DFT results

Compound	Space group	Functional	Result
Pb3CrO6	Cmc21, No. 36	r²SCAN+rVV10	minimum Cr–O interatomic distance 1.62 Å; minimum Pb–O interatomic distance 2.27 Å
Li3CrPu3S8	R-3m, No. 166	r2SCAN	minimum Cr–S interatomic distance 2.48 Å; minimum Li–S interatomic distance 2.69 Å; minimum Pu–S interatomic distance 2.74 Å
Y6Pd13Al4	Im-3m	r2SCAN	minimum Pd–Al interatomic distance 2.57 Å; minimum Y–Pd interatomic distance 2.85 Å
RbKCuBr4	P21/m, No. 11	r²SCAN+U+rVV10	minimum Cu–Br interatomic distance 2.35 Å; minimum K–Br interatomic distance 3.23 Å; minimum Rb–Br interatomic distance 3.42 Å
PbAu2F8	I422, No. 97	r2SCAN	minimum Au–F interatomic distance 1.94 Å; minimum Pb–F interatomic distance 2.54 Å
Zr2CrZn16	R3m	r2SCAN	nearest-neighbour spacing d(Zn–Zn) 2.48 Å; minimum Cr–Zn interatomic distance 2.65 Å; minimum Zr–Zn interatomic distance 2.92 Å; minimum Zr–Cr interatomic distance 3.06 Å
Na5I4Br	I4/mmm, No. 139	r²SCAN+rVV10	minimum Na–Br interatomic distance 2.97 Å; minimum Na–I interatomic distance 3.09 Å
Tl6RuO6	R-3, No. 148	r2SCAN	minimum Ru–O interatomic distance 1.95 Å; minimum Tl–O interatomic distance 2.45 Å